Simulation summary

| formula | case | theory | remark | result |
|---|---|---|---|---|
| a W vacancy near the interface of amorphous HfO2 on monolayer WSe2 | 3.2 Å into the monolayer WSe2 from interface 1, at a site bonded to 6 Se | HSE06+D3(BJ) | one site in one model; the carrier is trapped on other atoms nearby | M_tot (spin) for charge state -3 3 Bohr magnetons; d_min(Se–Se) across the vacancy, q = -3 3.16 Å; Hirshfeld spin population of the most spin-polarized atom, W, charge state -3 0.49 Bohr magnetons |
| Ti replacing Al near the interface of an amorphous Al2O3 layer on amorphous InGa3Zn2O8 | distance to interface 1 = 0.0 Å, in a-InGa3Zn2O8, O coordination number 5 | HSE06 | one site in one model | M_tot (spin) for charge state +1 0.00 Bohr magnetons; distance from the Ti atom to its nearest bonded neighbor, O, in the +1 charge state 1.826 Å; intrinsic atomic orbital (IAO) partial charge of Ti in charge state +1 1.59 e |
| (V_O + H) near the interface of monolayer WS2 with an overlying amorphous HfO2 film | 1.1 Å deep in a-HfO2, measured from interface 1 | HSE06+D3(BJ) | one site in one model | M_tot (spin) for charge state +1 0.00 Bohr magnetons; distance from the H atom to its nearest bonded neighbor, Hf, in the +1 charge state 2.000 Å; intrinsic atomic orbital (IAO) partial charge of H in charge state +1 -0.33 e |
| interstitial C near the nitrided SiO2/4H-SiC(11-20) interface | depth 7.3 Å in 4H-SiC (interface 2), coordination 1C+2Si for q = +2, 1C+3Si for q = -2 | HSE06 | one site in one model | M_tot (spin) for charge state 0 2 Bohr magnetons; closest-neighbor bond length of the C atom, to another C, charge state 0 1.358 Å; intrinsic atomic orbital (IAO) partial charge of C in charge state 0 -0.61 e; Hirshfeld spin population of the most spin-polarized atom, C, charge state 0 0.54 Bohr magnetons |
| a Si vacancy near the interface of Si3N4 on Si(111) | 3.7 Å into the Si from interface 1, at a site bonded to 4 Si | HSE06 | one site in one model; the defect moves or rebonds away from this site | M_tot (spin) for charge state -1 1 Bohr magnetons; d_min(Si–Si) across the vacancy, q = -1 3.35 Å; Hirshfeld spin population of the most spin-polarized atom, Si, charge state -1 0.25 Bohr magnetons |
| Sc_Se point defect in suspended monolayer 2H-WSe2 | - | HSE06 | the spin is unsure; such sites, shapes and spins missed their lab check | M_tot (spin only, q = +1) 2 Bohr magnetons |
| O vacancy with 2 H atoms added near the interface between SiO2 and the polar faces of GaN | GaN(0001)/a-SiO2, Ga face, interface 1, distance 0.7 Å into a-SiO2 | HSE06 | one site in one model; the passivant doesn't stay bonded at the defect | M_tot (spin) for charge state +4 0.00 Bohr magnetons |
| Ge vacancy near the SiO2/Si0.5Ge0.5(001) interface (Si0.5Ge0.5 strained to Si) | in the Si0.5Ge0.5, 6.2 Å away from interface 2, site bonded to 2 germanium and 2 silicon atoms | HSE06 | one site in one model | M_tot (spin) for charge state -3 1 Bohr magnetons; shortest Si-Ge distance across the vacancy in charge state -3 2.97 Å; Hirshfeld spin population of the most spin-polarized atom, Si, charge state -3 0.24 Bohr magnetons |
| O atom in an interstitial position near the boundary between orthorhombic Hf0.5Zr0.5O2(100) and amorphous SiO2 | amorphous SiO2 layer, 1.0 Å away from interface 2, bonded to 1 oxygen when the charge is +2, and to 1 hafnium and 1 silicon when it is -2 | HSE06 | one site in one model; the defect moves or rebonds away from this site; its depth differs with its charge | M_tot (spin) for charge state +2 2 Bohr magnetons; closest-neighbor bond length of the O atom, to another O, charge state +2 1.189 Å; intrinsic atomic orbital (IAO) partial charge of O in charge state +2 -0.03 e; Hirshfeld spin population of the most spin-polarized atom, O, charge state +2 1.02 Bohr magnetons |
| As dangling bond (backed by three Ga) with added OH near the interface of HfO2 on GaAs(110) | 1.1 Å deep in GaAs from interface 2, the bottom (110) face of GaAs in contact with HfO2 | HSE06 | one site in one model; the passivant also bonds to other atoms; its depth differs with its charge | M_tot (spin) for charge state 0 0.00 Bohr magnetons |
| one excess Sn atom in hydrogenated a-Si with 10% H | total charge 0, sample mean over the set of cells | r2SCAN | a learned potential made the glass | net magnetic moment (spin) before the hop 0.0 Bohr magnetons; distance from Sn to its nearest atom at the start of migration 2.61 Å; glass strain energy at the initial minimum of the migration path 1.63 eV |
| near-interface copper interstitial in SiO2/Si(001) model 2 | 2.7 Å into the Si from interface 1, bonded to 1 O + 6 Si at charge +1, bonded to 1 O + 1 Si at charge -1 | HSE06 | one site in one model | M_tot (spin) for charge state 0 1 Bohr magnetons; distance from the Cu atom to its nearest bonded neighbor, Si, in the 0 charge state 2.363 Å; intrinsic atomic orbital (IAO) partial charge of Cu in charge state 0 0.71 e; Hirshfeld spin population of the most spin-polarized atom, Si, charge state 0 0.11 Bohr magnetons |